When ordered Si₀.₅Sn₀.₅ (space group Amm2, no. 38) is calculated with PBEsol, the electronic density of states near the Fermi level (within about 0.2 eV) is 0.101 states/eV per atom.
We ran DD-r2SCANH on ordered LiSe₀.₇₅S₀.₂₅ (space group P3m1, no. 156) ([0001], [112̄0] shear strain component = +1.8%) and found that its calculated lowest direct bandgap is 1.731 eV.
When As₂CaMn₂ (space group P3̄m1, no. 164) ((0001) biaxial strain, ε = +1%) is calculated with SevenNet-l3i5 (machine-learned potential) (remark: not the ground state), the lowest optical-branch frequency at the BZ center (negative for an imaginary mode) is 91.20 1/cm.
When Br₂Cl₄Cs₂Hf (space group C2/m, no. 12) ((100) biaxial strain, ε = +3%) is calculated with r2SCAN, the lowest optical-branch frequency at the BZ center (negative for an imaginary mode) is 31.97 1/cm, the average electronic part of the relative permittivity is 2.850 and the n_avg (long-wavelength limit, mean over directions) is 1.688.
When CuZn₂ (space group P4/nmm, no. 129) is calculated with r2SCAN (remark: without LO-TO splitting), the highest optical phonon frequency at Γ is 220 1/cm.
When ordered BaSr₀.₅Ca₀.₅Sb (space group P4̄m2, no. 115) is calculated with PET-MAD-S 1.6 (machine-learned potential), the VRH shear modulus G is 17.87 GPa, the polycrystalline Young's modulus (Hill) is 44.52 GPa, the single-crystal elastic constant C11 is 47.92 GPa, the single-crystal elastic constant C12 is 17.45 GPa, the single-crystal elastic constant C13 is 17.36 GPa and the single-crystal elastic constant C33 is 64.50 GPa.
When Mg4ZnTe5 (space group I-4m2) is calculated with SCAN+rVV10, the conduction-band effective mass is 0.20 m_e.
We ran rev-vdW-DF2 on Cl₂Mg₂S (space group P3̄m1, no. 164) and found that its single-crystal elastic constant C33 is 37.77 GPa, its single-crystal elastic constant C44 is 8.40 GPa and its Poisson's ratio (Hill) is 0.258.